First-principles data

| formula | space group | system | method | calculated ε(lowest unoccupied) − ε(highest occupied) [eV] |
|---|---|---|---|---|
| nevskite (bismuth monoselenide) | No. 164 | substitutional Ag on the Bi site (site 2 of 3), 1 in 18 | DFT (LDA) | 0.000 |